Calculations on a C atom (in C6H17N3Si; bonded to 2 H and N, and to 3 W of the surface) of reacted SiH(NMe2)3 (split into C6H18N3Si (on W) and H (on W)) on bare W(110) (coverage 0.88 per nm²) with PBEsol ΔSCF on r²SCAN+rVV10 geometries (remark: its lab check passed, but had no case like this; other products may be lower) yield a core-level C 1s binding energy (from the Fermi level, calibrated to one measured line) of 285.50 eV.

Calculations on a Ga atom (bonded to 4 O; 3.87 Å from the defect) at interstitial H (charge -1; as H on metal; nearest metals Zn at 1.6 Å, Ga at 2.2 Å, Ga at 2.4 Å, Ga at 2.9 Å and Ga at 3.0 Å) in a-Ga-Zn-O (cation ratio Ga:Zn = 1:1) with r²SCAN (remark: such values missed their lab check; a learned potential made the glass; usually not the lowest form at this charge) yield a quadrupole coupling C_Q of ⁷¹Ga of 8.2 MHz and a field-gradient asymmetry η of 0.27.

Calculations on the open step along [11-2] on the (111) surface of Al [Fm-3m] (unreconstructed, one layer high) with RPBE on rescaled PBEsol geometries (remark: the same calculation in r2SCAN+rVV10 missed its lab check; not converged with the slab's thickness or the k-mesh; not resolved from 1) yield a ratio of step energies (this one's per length to that of the A step (close-packed, with a square microfacet)) of 1.04.

Calculations on an F atom (bonded to Al and Ru of the surface) of reacted HF (split into F (on Al and Ru) and H (on Ru)) on RuAl(110) (clean surface) (adsorbed at an areal density of 1.00/nm²) with r²SCAN ΔSCF on r²SCAN+rVV10 geometries (remark: not checked against measurements; other products may be lower) yield a core-level F 1s binding-energy shift (relative to F bonded to H in gaseous HF, after adding the adsorbate-free surface's work function) of -5.31 eV, an initial-state part of the F 1s shift (relative to F bonded to H in gaseous HF, after adding the adsorbate-free surface's work function) of 0.01 eV and a final-state (screening) part of the F 1s shift (relative to F bonded to H in gaseous HF, after adding the adsorbate-free surface's work function) of -5.32 eV.

Calculations on the reaction H* + H* → H2(g) (recombinative desorption) at neighbouring atoms of two dimers in one row (Si-H and Si-H) on otherwise clean Si(001)-2×1, with one C atom in the nearest like top site that isn't bonded to the site (2.36 nm² cell) with r²SCAN+rVV10 (remark: a bare dimer is flat rather than buckled in some state; a state with two lone dangling bonds may have a lower, spin-polarized form) yield a zero-point correction to the reaction energy (to the separated products) of -0.16 eV.

With r²SCAN+rVV10, we obtain for a free-standing (111) film of 5 cation layers cut from monoclinic (P21/c) HfO2 (1×2 cell, bare) (remark: not checked against measurements) a surface energy (mean of both faces) of 1.73 J/m², an energy relative to the bulk monoclinic (P21/c) phase of 524.5 meV per cation and a magnitude of the difference between its faces' vacuum levels of 0.00 eV.

With PBE0-D3(BJ)//ωB97X-D3(BJ), we obtain for gaseous GeH2(OH)2 (name: dihydroxygermane) (remark: not checked against measurements; the ion is at best metastable) an adiabatic electron affinity of -0.52 eV and an anion vertical detachment energy of 1.08 eV.

Calculations on an O atom (bonded to 2 Ga and 1 Zn; 2.84 Å from the defect) at an O vacancy holding two H (charge +2; as one H on metal and a hydroxyl; the missing O was bonded to 2 In and 1 Ga; nearest metals Ga at 1.7 Å, In at 2.0 Å, In at 2.4 Å, Ga at 3.3 Å and Zn at 3.8 Å) in amorphous InGaZnO4 with a low mass density of 4.75 g cm⁻³ with r²SCAN (remark: not checked against measurements; a learned potential made the glass; without the cell's charged background, about 0.2 eV higher per unit of positive charge; with the core hole its sign may differ) yield an initial-state O 1s binding-energy shift (relative to its element's mean in the defect-free film) of 0.19 eV and an initial-state O 1s binding-energy shift (relative to the same atom without the defect) of 0.33 eV.